SevenNet-0 (machine-learned potential) predicts that Zn3Zr2Ge in Pmm2 has a lowest zone-center optical phonon frequency (negative if imaginary) of 62.58 cm-1.
r2SCAN+SOC predicts that Zr3C2Si in P63/mmc has a V/N of 15.2 Å³ per atom.
DFT (PBEsol) gives TiMoCu in P4/nmm (+1.5% biaxial strain in the (100) plane) a mean density of states in a window of roughly ±0.2 eV centred on EF of 0.535 states/eV per atom, an orientationally averaged unscreened plasma frequency of 4.544 eV, a direction-averaged resistivity scaling figure of merit (ρ0λ) of 11.51 10⁻¹⁶ Ω m², a strain energy per atom of 6.445 meV/atom and a mean in-plane stress (negative in compression) of 4.667 GPa.
GAM predicts that K3NaS2 in P-4m2 has a bulk elastic modulus of 20 GPa.